Calculated properties

PBEsol run on InGa2AsSb2 (space group P3m1), neutral As-on-Sb antisite (next to 4 Ga), 24-atom cell, from the pure elements finished: formation energy = -0.20 eV
MACE-MPA-0 (machine-learned potential) run on Ba3Pd2Ge4 (space group C2/m, #12) finished: formation energy = -0.66 eV/atom
SOGGA run on Nb3Zn (space group Pm-3n, #223) finished: density of states within about 0.4 eV of the Fermi level = 1.240 states/eV per atom
HSE06 run on YCuMnTe3 (space group Cmcm, #63), nanosheet, 2 layers (remark: doubtful) finished: electron affinity = 4.37 eV